Simulation summary

harmonic transition-state theory on RPBE//rev-vdW-DF2 gives CH₃CH₂I* → CH₂CH₂I* + H* on Ru(0001) with 3.1 nm⁻² of preadsorbed N,N'-dimethylacetamidinate (1.59 nm² cell, Me-amd: N,N'-dimethylacetamidinate) (remark: only an estimate, as no saddle converged; may be too fast, as any rise to the separated fragments isn't counted; a reactant or product has no intact minimum; further bonds break past the saddle; the reactant is unbound in this method, so this means little) a 200 °C forward rate constant, log10(k/s⁻¹) of 1.4, a 300 °C forward rate constant, log10(k/s⁻¹) of 3.3 and a 400 °C forward rate constant, log10(k/s⁻¹) of 4.7. harmonic transition-state theory on r2SCAN+rVV10//rev-vdW-DF2 gives the elementary step SiH₃Cl* → SiH₃* + Cl* on the Cl-precovered (9.9 per nm²) Si-terminated CoSi₂(111) surface (1.12 nm² cell) (remark: the same calculation in rev-vdW-DF2 missed its lab check on clean surfaces' barriers; the surface itself rearranges; the layer has a lower arrangement that the search missed; the saddle has no imaginary mode on a rigid slab; the layer rearranges into a higher form than its reference, and a lower one may exist; may include a further rebuilding of the surface; DFT didn't follow the whole path) a 200 °C forward rate constant, log10(k/s⁻¹) of -25.7, a 300 °C forward rate constant, log10(k/s⁻¹) of -19.5 and a 400 °C forward rate constant, log10(k/s⁻¹) of -15.2. harmonic transition-state theory on RPBE//rev-vdW-DF2 predicts that the reaction Ti(CH3CH(CH3)O)4* → Ti(CH3CH(CH3)O)3(CH3C(CH3)O)* + H* on Si-terminated C54-TiSi2(111) precovered with 13.2 H per nm² (1.82 nm² cell) (remark: the surface itself rearranges; the layer has a lower arrangement that the search missed; the layer rearranges into a higher form than its reference, and a lower one may exist; the search may have missed a lower arrangement of the layer; may include a further rebuilding of the surface; may be too fast, as any rise to the separated fragments isn't counted; the reactant is unbound in this method, so this means little) has a 200 °C forward rate constant, log10(k/s⁻¹) of -5.5, a 300 °C forward rate constant, log10(k/s⁻¹) of -2.2 and a 400 °C forward rate constant, log10(k/s⁻¹) of 0.2. harmonic transition-state theory on rev-vdW-DF2 gives the reaction Cu(C2H5)* → Cu(C2H4)* + H* on Al/Cu-terminated η2-CuAl(001) (axes b < c < a) (remark: this method missed its lab check on barriers; the barrier may be too low, as DFT didn't follow the whole path) a 200 °C forward rate constant, log10(k/s⁻¹) of 3.8, a 300 °C forward rate constant, log10(k/s⁻¹) of 5.5, a 400 °C forward rate constant, log10(k/s⁻¹) of 6.6 and a lg(k_rev/s⁻¹) at 300 °C, site-normalised, unit coverages of 8.0. harmonic transition-state theory on optB88-vdW//rev-vdW-DF2 gives the surface step MoF₅* + H* → MoF₄* + HF* on the Si-terminated Mo₃Si(110) surface carrying 14.8 preadsorbed H per nm² (1.35 nm² cell) (remark: the same calculation in rev-vdW-DF2 missed its lab check on clean surfaces' barriers; the layer rearranges into a higher form than its reference, and a lower one may exist; it may split as it lands; only an estimate, as no saddle converged; may be too fast, as any rise to the separated fragments isn't counted) a log10 of the forward rate constant in site⁻¹ s⁻¹ at 200 °C and unit coverages of -8.0, a log10 of the forward rate constant in site⁻¹ s⁻¹ at 300 °C and unit coverages of -4.1 and a log10 of the forward rate constant in site⁻¹ s⁻¹ at 400 °C and unit coverages of -1.3. harmonic transition-state theory on optB88-vdW//rev-vdW-DF2 predicts that CHOH* dissociation to HCO* + H* on the HfN(100) surface exposing both Hf and N (remark: the same calculation in rev-vdW-DF2 missed its lab check on barriers) has a 200 °C forward rate constant, log10(k/s⁻¹) of 6.6, a 300 °C forward rate constant, log10(k/s⁻¹) of 7.6, a 400 °C forward rate constant, log10(k/s⁻¹) of 8.3 and a lg(k_rev/s⁻¹) at 300 °C, site-normalised, unit coverages of -6.1. harmonic transition-state theory on RPBE//rev-vdW-DF2 predicts that the surface step AlH₃(N(CH₃)₃)* → H* + AlH₂(N(CH₃)₃)* on Cl-precovered Rh(111) (6.0 Cl per nm²) (1.01 nm² cell) (remark: an adsorbed state may be short-lived; it may split as it lands; the saddle has no imaginary mode on a rigid slab; the saddle is mainly another motion than the bond's breaking; may be too fast, as any rise to the separated fragments isn't counted) has a 200 °C forward rate constant, log10(k/s⁻¹) of 12.0, a 300 °C forward rate constant, log10(k/s⁻¹) of 12.1 and a 400 °C forward rate constant, log10(k/s⁻¹) of 12.1. harmonic transition-state theory on RPBE//rev-vdW-DF2 predicts that the reaction Ir(hfac)(CO)2* → Ir(CO)2* + hfac* on Ir(100) (hfac: hexafluoroacetylacetonate) (remark: the barrier may be too low, as DFT didn't follow the whole path; it probably has a faster way to split) has a 200 °C forward rate constant, log10(k/s⁻¹) of 4.2, a 300 °C forward rate constant, log10(k/s⁻¹) of 5.8, a 400 °C forward rate constant, log10(k/s⁻¹) of 6.9, a lg(k_rev/s⁻¹) at 300 °C, site-normalised, unit coverages of -2.0 and a log₁₀ of the surface reaction probability per collision from the gas phase at 300 °C of -4.5. harmonic transition-state theory on optB88-vdW//rev-vdW-DF2 gives the reaction of adsorbed Ta(CH₃)NCl₂ with adsorbed H to form adsorbed TaNCl₂ and CH₄ on the N-terminated (101̄1) surface of ε-TaN (remark: the same calculation in rev-vdW-DF2 missed its lab check on barriers) a log10 of the forward rate constant in site⁻¹ s⁻¹ at 200 °C and unit coverages of -5.7, a log10 of the forward rate constant in site⁻¹ s⁻¹ at 300 °C and unit coverages of -2.5, a log10 of the forward rate constant in site⁻¹ s⁻¹ at 400 °C and unit coverages of -0.2 and a lg(k_rev/s⁻¹) at 300 °C, site-normalised, unit coverages of 0.4. harmonic transition-state theory on r2SCAN+rVV10//rev-vdW-DF2 gives the reaction Sc(N(CH3)2)3* → Sc(N(CH3)2)2* + N(CH3)2* on Al/Sc-terminated Al3Sc(111) precovered with 15.3 Al per nm² (2.03 nm² cell) (remark: the same calculation in rev-vdW-DF2 missed its lab check on clean surfaces' barriers; the surface itself rearranges; an adsorbed state may be short-lived; only an estimate, as no saddle converged; may be too fast, as any rise to the separated fragments isn't counted) a 200 °C forward rate constant, log10(k/s⁻¹) of -0.8, a 300 °C forward rate constant, log10(k/s⁻¹) of 1.5 and a 400 °C forward rate constant, log10(k/s⁻¹) of 3.2. harmonic transition-state theory on optB88-vdW//rev-vdW-DF2 gives the surface step Al(CH₃)₂* + RhCl₃* → Al(CH₃)₂Cl* + RhCl₂* on the Al/Rh-terminated (110) face of RhAl (remark: the same calculation in rev-vdW-DF2 missed its lab check on barriers; close to its periodic image, so may depend on the cell's size; no saddle, as the path falls straight to the products) a log10 of the forward rate constant in site⁻¹ s⁻¹ at 200 °C and unit coverages of 11.5, a log10 of the forward rate constant in site⁻¹ s⁻¹ at 300 °C and unit coverages of 11.6, a log10 of the forward rate constant in site⁻¹ s⁻¹ at 400 °C and unit coverages of 11.6 and a lg(k_rev/s⁻¹) at 300 °C, site-normalised, unit coverages of 3.3. harmonic transition-state theory on optB88-vdW//rev-vdW-DF2 predicts that Si₃H₈(ad) → SiH₃SiH₂SiH₂(ad) + H(ad) on Co/Si-terminated CoSi(100) precovered with 13.7 × 10¹⁴ Si atoms/cm² (1.17 nm² cell) (remark: the same calculation in rev-vdW-DF2 missed its lab check on clean surfaces' barriers) has a 200 °C forward rate constant, log10(k/s⁻¹) of 4.4, a 300 °C forward rate constant, log10(k/s⁻¹) of 5.7, a 400 °C forward rate constant, log10(k/s⁻¹) of 6.6, a lg(k_rev/s⁻¹) at 300 °C, site-normalised, unit coverages of -2.6 and a log₁₀ of the surface reaction probability per collision from the gas phase at 300 °C of -5.2.